Calculations on BiAuK2 (Cmcm) with HSE06 with spin-orbit coupling yield an energy gap Eg from the HSE06 hybrid functional with spin–orbit interaction of 1.28 eV, a VBM spin splitting (HSE06) of 0.000 meV, a HSE06 k-linear spin-splitting coefficient at the VBM of 0.00 eV Å, a relative weight of the Rashba component in the HSE06 valence-band-edge spin texture of 0.00 %, a CB-edge spin splitting Δc from HSE06 of 0.000 meV and a coefficient of the k-linear term in the conduction-band-edge spin splitting calculated with HSE06 of 0.00 eV Å.